Q: What does DFT-r2SCAN give for rhombohedral BiHf2P (space group R3m)?
A: The shortest Hf–P bond length is 2.55 Å and the shortest Hf–Bi bond length is 3.00 Å.

Task: estimate the r2SCAN+rVV10 result for monoclinic TiICl3 (space group P2_1/m).
Answer: shortest Ti–Cl bond length 2.18 Å and shortest Ti–I bond length 2.53 Å

Q: What does DFT-r2SCAN give for orthorhombic AlHgTlF6 (space group Imma)?
A: The shortest Al–F bond length is 1.79 Å, the shortest Hg–F bond length is 2.19 Å and the shortest Tl–F bond length is 2.94 Å.

Q: What does r2SCAN+rVV10 give for orthorhombic AgBa2As3 (space group Fmmm)?
A: The shortest As–As distance is 2.50 Å, the shortest Ag–As bond length is 2.53 Å and the shortest Ba–As bond length is 3.25 Å.

Task: estimate the r2SCAN+rVV10 result for monoclinic C10H18CdN4O8 (space group C2/m).
Answer: shortest N–Cd bond length 2.31 Å

Task: estimate the r2SCAN+U result for Sr10Cu5W2Mo3O30 (space group P-1).
Answer: shortest Mo–O bond length 1.91 Å, shortest W–O bond length 1.91 Å, shortest Cu–O bond length 1.97 Å and shortest Sr–O bond length 2.63 Å

Task: estimate the DFT-r2SCAN result for tetragonal TiCu3S4 (space group I-42m).
Answer: shortest Cu–S bond length 2.28 Å and shortest Ti–S bond length 2.29 Å

Q: What does r2SCAN+rVV10 give for cubic CaCs4Ge3Br12 (space group Im-3m)?
A: The shortest Ge–Br bond length is 2.73 Å, the shortest Ca–Br bond length is 2.81 Å and the shortest Cs–Br bond length is 3.92 Å.